| Formula | Space group | Functional | Volume per atom [Å³/atom] |
|---|---|---|---|
| LiBiSe2 | Fd-3m | r2SCAN+rVV10 | 24 |
| BaY3(O2)F9 | P-6m2 | r2SCAN+rVV10 | 16 |
| SiP6SeCl2 | P21/c | r2SCAN+rVV10 | 24 |
| 2H-SnS2 | - | vdW-DF-cx | 23 |
| Zr2Nb2Zn | I4/mmm | r²SCAN | 19 |
| Hg3W8Se16 | P-3m1 | r2SCAN+rVV10 | 23 |
| Li2PbSe3 | Cmc21 | r2SCAN+rVV10 | 26 |
| InSbSi2Te6 | R3 | r2SCAN+rVV10 | 32 |